Computed values

| formula | space group | case | experimental value | method | remark | result |
|---|---|---|---|---|---|---|
| C$_5$H$_5$N$_3$O | No. 2 | - | - | r²SCAN+rVV10 | doubtful | harmonic mean of the directional hole effective masses 2.151 m₀ |
| PtCoCu$_2$Al$_6$ | No. 156 | - | - | EAM (force field) | - | atomic volume 15.8 Å3/atom |
| Ag8Al3Ga3 | Pm | Pm order with 29% unlike pairs | - | r²SCAN+D4+SOC | - | near-Fermi-level density of states (DOS, window half-width ≈ 0.4 eV) 0.269 states/eV per atom |
| WMn$_2$Ge | No. 123 | biaxially strained by +1.5% in the (001) plane | - | r2SCAN | - | atomic volume 12.8 Å3/atom |
| TaSn2 | Fddd | - | - | PBEsol | - | bulk modulus K 115 GPa |
| Ba2TeSe2 | I4/mmm | - | - | GLLB-SC | - | harmonic mean of the directional hole effective masses 0.734 m₀ |
| BaYCo$_2$O$_5$ | No. 123 | spins antiparallel between neighbouring (001) planes | - | PBEsol | - | near-Fermi-level density of states (DOS, window half-width ≈ 0.2 eV) 0.846 states/eV per atom; largest atomic spin magnetic moment 1.452 μB; total energy with respect to the ferromagnetically initialised solution -23.68 meV per Co atom |
| Cu$_2$CdSiS$_2$Se$_2$ | No. 5 | shear strain of +2.25% between the [100] and [010] directions | - | r2SCAN | - | average electron effective mass 0.16 m₀ |
| HfWSi | No. 189 | - | - | HSE06 | doubtful: it includes the strain energy of another functional's geometry | formation energy from the elements -0.55 eV per atom |
| Sc2PSb | P63/mmc | on the lattice of Sc2PBi | - | HISS+SOC | - | calculated VBM–CBM gap 0.00 eV |
| GaAl$_3$BN$_5$ | No. 160 | keeping the InAl$_3$BN$_5$ lattice | - | TASK | - | calculated E$_g$^dir 3.829 eV |
| Ag$_2$In$_5$ | No. 12 | - | - | r2SCAN | - | atomic volume 23.2 Å3/atom |
| CsCl-type UBi | - | - | UBi (Fm-3m): formation enthalpy = -73.6 kJ/mol (298 K) | HSE06 | - | formation energy from the elements -0.51 eV per atom |
| Pb$_2$SnHgSe$_4$ | No. 10 | - | - | r2SCAN | - | near-Fermi-level density of states (DOS, window half-width ≈ 0.2 eV) 0.106 states/eV per atom |
| PtPd$_2$NiGe$_4$ | No. 6 | - | - | PET-OMat-S (machine-learned potential) | without LO-TO splitting | top zone-centre optical mode 243 cm⁻¹ |
| TaCo$_4$Cu | No. 216 | - | - | EAM (force field) | - | lowest optical phonon frequency at Γ (imaginary shown as negative) -45.89 cm⁻¹ |